Simulation summary

Q: What does HSE06 with spin–orbit coupling give for negative charge carriers (e⁻) in orthorhombic SnGeTe2 (Pnma)?
A: The thermopower at 300 K for a doping level of 1e+18 cm⁻³ is -456 μV K⁻¹, the thermopower at 300 K for a doping level of 1e+19 cm⁻³ is -261 μV K⁻¹, the thermopower at 300 K for a doping level of 1e+20 cm⁻³ is -97 μV K⁻¹ and the thermopower at 300 K for a doping level of 1e+21 cm⁻³ is -36 μV K⁻¹.

Q: What does r2SCAN with spin–orbit coupling give for electrons in CaTeO4 (Pbcn)?
A: The thermopower at 300 K for a doping level of 1e+21 cm⁻³ is -18 μV K⁻¹.

Task: estimate the HSE06 with spin–orbit coupling result for negative charge carriers (e⁻) in rhombohedral Sr6ScAl(BO3)6 (R-3) (remark: The electrons are so heavy that they may hop rather than move in bands, which the calculation assumes).
Answer: thermopower at 300 K for a doping level of 1e+18 cm⁻³ -792 μV K⁻¹, thermopower at 300 K for a doping level of 1e+19 cm⁻³ -594 μV K⁻¹, thermopower at 300 K for a doping level of 1e+20 cm⁻³ -395 μV K⁻¹ and thermopower at 300 K for a doping level of 1e+21 cm⁻³ -191 μV K⁻¹

Task: estimate the HSE06 with spin–orbit coupling result for holes in YWC2 (Pnma).
Answer: thermopower at 300 K for a doping level of 1e+18 cm⁻³ 0 μV K⁻¹, thermopower at 300 K for a doping level of 1e+19 cm⁻³ 0 μV K⁻¹, thermopower at 300 K for a doping level of 1e+20 cm⁻³ 0 μV K⁻¹ and thermopower at 300 K for a doping level of 1e+21 cm⁻³ 2 μV K⁻¹

Q: What does r2SCAN with spin–orbit coupling give for hole carriers in trigonal Sr5Nb4O15 (P-3c1) (remark: The holes are so heavy that they may hop rather than move in bands, which the calculation assumes)?
A: The thermopower at 300 K for a doping level of 1e+18 cm⁻³ is 776 μV K⁻¹, the thermopower at 300 K for a doping level of 1e+19 cm⁻³ is 578 μV K⁻¹, the thermopower at 300 K for a doping level of 1e+20 cm⁻³ is 379 μV K⁻¹ and the thermopower at 300 K for a doping level of 1e+21 cm⁻³ is 179 μV K⁻¹.

Q: What does HSE06 with spin–orbit coupling give for negative charge carriers (e⁻) in rhombohedral Cu3VTe3S (R3m)?
A: The thermopower at 300 K for a doping level of 1e+18 cm⁻³ is -666 μV K⁻¹, the thermopower at 300 K for a doping level of 1e+19 cm⁻³ is -469 μV K⁻¹, the thermopower at 300 K for a doping level of 1e+20 cm⁻³ is -279 μV K⁻¹ and the thermopower at 300 K for a doping level of 1e+21 cm⁻³ is -126 μV K⁻¹.

Task: estimate the r2SCAN with spin–orbit coupling result for hole carriers in hexagonal YPtAs (P6_3/mmc) (remark: The undoped crystal's own electrons and holes change the coefficient by 10 μV/K or more up to 10²¹ per cm³ at 300 K, up to 10²¹ at 600 K and up to 10²¹ at 900 K, and the second set's often at heavier doping and lower temperature too. Those values, of which some even have their sign reversed, hang on the overlap, and on giving electrons and holes the same relaxation time. r2SCAN can close a real gap).
Answer: thermopower at 300 K for a doping level of 1e+18 cm⁻³ -7 μV K⁻¹

Task: estimate the HSE06 with spin–orbit coupling result for negative charge carriers (e⁻) in hexagonal LaCl3.
Answer: thermopower at 300 K for a doping level of 1e+18 cm⁻³ -523 μV K⁻¹, thermopower at 300 K for a doping level of 1e+19 cm⁻³ -327 μV K⁻¹, thermopower at 300 K for a doping level of 1e+20 cm⁻³ -146 μV K⁻¹ and thermopower at 300 K for a doping level of 1e+21 cm⁻³ -42 μV K⁻¹